First-principles data

HSE06 on r²SCAN geometries run on amorphous In-Ga oxide (In:Ga = 1:5), Ga atom (bonded to 5 O; 2.59 Å from the defect) at interstitial H (charge -1; as a hydroxyl; nearest metals Ga at 2.5 Å, Ga at 2.5 Å, Ga at 2.6 Å, Ga at 2.6 Å and Ga at 3.0 Å) (remark: such values missed their lab check; a learned potential made the glass; metals trap two of the electrons, and in HSE06 such forms are almost never as stable as charge +1) finished: C_Q(⁷¹Ga) = -17.3 MHz
r2SCAN meta-GGA run on amorphous In-Ga-O with In:Ga = 1:2, Ga atom (bonded to 5 O; 2.79 Å from the defect) at an O vacancy (charge +2; the missing O was bonded to 1 In and 2 Ga; nearest metals In at 2.4 Å, Ga at 2.5 Å, Ga at 2.6 Å, Ga at 2.8 Å and Ga at 3.2 Å) (remark: such values missed their lab check; a learned potential made the glass; includes a lasting rearrangement of the glass) finished: C_Q(⁷¹Ga) = -20.5 MHz, EFG asymmetry parameter η = 0.79
LAK on r²SCAN geometries run on amorphous Ga-Zn-O with Ga:Zn = 2:1, Ga atom (bonded to 4 O; 3.16 Å from the defect) at interstitial H (charge -1; as a hydroxyl; nearest metals Ga at 2.4 Å, Ga at 2.6 Å, Ga at 2.8 Å, Ga at 2.9 Å and Ga at 3.1 Å) (remark: such values missed their lab check; a learned potential made the glass; metals trap two of the electrons) finished: C_Q(⁷¹Ga) = 18.0 MHz
HSE06 on r²SCAN geometries run on amorphous In-Ga-Zn-O (In:Ga:Zn = 2:1:2), Ga atom (bonded to 5 O; 3.84 Å from the defect) at an O vacancy holding one H (charge -1; as H on metal; the missing O was bonded to 1 In, 1 Ga and 1 Zn; nearest metals Ga at 1.8 Å, Zn at 1.9 Å, Zn at 2.5 Å, In at 2.7 Å and Ga at 3.6 Å) (remark: such values missed their lab check; a learned potential made the glass; it may ionize in a larger cell; metals trap two of the electrons, and in HSE06 such forms are almost never as stable as charge +1) finished: C_Q(⁷¹Ga) = -21.4 MHz
HSE06 on r²SCAN geometries run on amorphous In-Ga-Zn-O (In:Ga:Zn = 2:3:1), Ga atom (bonded to 4 O; 3.07 Å from the defect) at an O vacancy with one H 2.0 Å away (charge -1; as H on metal; the missing O was bonded to 1 In and 2 Ga; the metals nearest to the vacant site are In at 1.5 Å, Ga at 2.0 Å, Ga at 2.6 Å, Zn at 3.3 Å and Ga at 3.4 Å) (remark: such values missed their lab check; a learned potential made the glass; it may ionize in a larger cell; metals trap two of the electrons, and in HSE06 such forms are almost never as stable as charge +1) finished: C_Q(⁷¹Ga) = -21.6 MHz
HSE06 on r²SCAN geometries run on amorphous Ga2O3, Ga atom (with a share of the trapped electrons; neighbours O at 1.94, 1.94, 1.96 and 2.10 Å; nearest metal Ga at 2.40 Å; 1.88 Å from the defect) at an O vacancy holding one H (charge -1; as H on metal; the missing O was bonded to 3 Ga; nearest metals Ga at 1.6 Å, Ga at 1.9 Å, Ga at 2.1 Å, Ga at 3.2 Å and Ga at 3.4 Å) (remark: such values missed their lab check; a learned potential made the glass; metals trap two of the electrons) finished: C_Q(⁷¹Ga) = 26.6 MHz, EFG asymmetry parameter η = 0.32
r2SCAN meta-GGA run on amorphous In-Ga-Zn oxide (In:Ga:Zn = 1:2:1), Ga atom (bonded to 4 O; to 5 O without the defect; 2.33 Å from the defect) at an O vacancy (charge 0; the missing O was bonded to 1 In and 3 Ga; nearest metals Ga at 1.4 Å, In at 2.0 Å, Ga at 2.3 Å, Ga at 2.6 Å and Ga at 3.5 Å) (remark: such values missed their lab check; a learned potential made the glass) finished: C_Q(⁷¹Ga) = -7.8 MHz, EFG asymmetry parameter η = 0.65
r²SCAN with semicore states run on amorphous Ga-Zn oxide (Ga:Zn = 5:1), Ga atom (bonded to 4 O at 1.82 to 1.92 Å), defect-free, quenched sample 7 (remark: such values missed their lab check; a learned potential made the glass) finished: C_Q(⁷¹Ga) = 19.9 MHz
LAK on r²SCAN geometries run on amorphous In-Ga-Zn-O (In:Ga:Zn = 1:4:1), Ga atom (bonded to 4 O; to 5 O without the defect; 2.79 Å from the defect) at interstitial H (charge -1; as a hydroxyl; nearest metals Ga at 2.2 Å, Ga at 2.7 Å, Ga at 2.7 Å, Ga at 2.8 Å and In at 3.0 Å) (remark: such values missed their lab check; a learned potential made the glass; metals trap two of the electrons, and in HSE06 such forms are almost never as stable as charge +1; includes a lasting rearrangement of the glass) finished: C_Q(⁷¹Ga) = 28.4 MHz
r²SCAN with semicore states run on amorphous Ga-Zn-O with Ga:Zn = 1:1, Ga atom (bonded to 4 O at 1.82 to 1.90 Å) (the higher in coupling of 2 such), undefected host, quenched structure no. 7 (remark: such values missed their lab check; a learned potential made the glass) finished: C_Q(⁷¹Ga) = 25.1 MHz
HSE06 on r²SCAN geometries run on amorphous In-Ga-Zn-O (In:Ga:Zn = 3:2:1), Ga atom (bonded to 4 O; 3.96 Å from the defect) at interstitial H (charge -1; as H on metal; nearest metals Ga at 1.6 Å, In at 2.3 Å, Zn at 2.7 Å, In at 2.8 Å and In at 3.3 Å) (remark: such values missed their lab check; a learned potential made the glass; usually not the lowest form at this charge) finished: C_Q(⁷¹Ga) = -14.2 MHz